DFT results

r²SCAN+rVV10 run on Hf2MnVPt4 (Cmmm) finished: mean atomic volume = 16.0 A^3/atom
PET-OMAD-S (machine-learned potential) run on Ta3In (P4/mmm) finished: mean atomic volume = 18.4 A^3/atom